First-principles data

| formula | symmetry | case | theory | result |
|---|---|---|---|---|
| Cu1 In1 O3 Se1 Sr2 | No. 129 | - | GGA-PBEsol | volume per atom 16.5 Å³ per atom |
| Al4 Mo1 Ru5 | No. 123 | - | GGA-PBEsol | elastic tensor component C33 346.5 GPa; elastic tensor component C44 137.9 GPa; Poisson's ratio (Voigt–Reuss–Hill average) 0.293; vL (polycrystal) 6.596 km s⁻¹; polycrystalline transverse sound velocity 3.570 km s⁻¹; θD from elastic constants 498.9 K |
| C6 Ta5 W1 | No. 21 | - | HSE | ΔHf -0.05 eV atom⁻¹ |
| Al1 As5 Ga1 In3 | No. 8 | - | GGA-PBEsol | average bond length from In to its 4 closest atoms 2.624 angstrom |
| Ag1 Cu4 Pt1 | No. 216 | - | EAM (force field) | lowest Γ-point phonon frequency excluding acoustic modes (imaginary reported as negative) 38.12 cm^-1 |
| AlGa3SnAs2Se | Cm | - | PET-MAD-S 1.6 (machine-learned potential) | GH 32.39 GPa; isotropic Young's modulus in the Voigt–Reuss–Hill (VRH) scheme 80.36 GPa; highest Γ-point phonon frequency of the simulation cell 342.0 cm^-1; mixing enthalpy with respect to I4̄2m Ga₄SnAs₂Se and I4̄2m Al₄SnAs₂Se 0.493 meV atom⁻¹; Poisson's ratio (Voigt–Reuss–Hill average) 0.241; vL (polycrystal) 4.410 km s⁻¹ |
| ordered Rb₀.₈K₀.₂H | No. 166 | - | GGA-PBEsol | GH 9.36 GPa; isotropic Young's modulus in the Voigt–Reuss–Hill (VRH) scheme 22.57 GPa; elastic tensor component C11 24.53 GPa; elastic tensor component C12 6.30 GPa; elastic tensor component C13 7.40 GPa |
| Hf1 Nb1 O4 | No. 119 | at 8 GPa | SCAN | volume per atom 13.1 Å³ per atom |
| Cl2 Mg3 Te2 | No. 199 | - | PET-MAD-S 1.6 (machine-learned potential) | vL (polycrystal) 3.649 km s⁻¹; polycrystalline transverse sound velocity 1.718 km s⁻¹; θD from elastic constants 196.6 K |
| HfPt2Te6 | R-3 | - | rVV10 | bulk modulus B0 34 GPa |
| Pb1 Sb3 Y4 Zr4 | No. 107 | - | HSE12s | volume per atom 25.7 Å³ per atom |
| Al2 B1 In1 N4 | No. 111 | at 7.5 GPa | r2SCAN50 | calculated band gap Eg 6.47 eV |
| SrCaSc2P2O2 | Pm | - | LDA | volume per atom 21.4 Å³ per atom |
| AgZnGaAl2 | I4mm | on the lattice of MgZnGaAl2 | r²SCAN | ρ0 × λ (∥ c) 19.90 10⁻¹⁶ Ω m² |
| Se3 Ta1 Te1 W1 | No. 156 | - | r2SCAN+D3(BJ) | average DOS within approximately ±0.2 eV of the Fermi level 0.490 states/eV per atom |
| C2 N1 V1 Zr2 | No. 139 | - | HSE | average DOS within approximately ±0.2 eV of the Fermi level 0.227 states/eV per atom; spin polarisation near the Fermi level 24.86 %; highest spin moment of any atom 1.117 μB |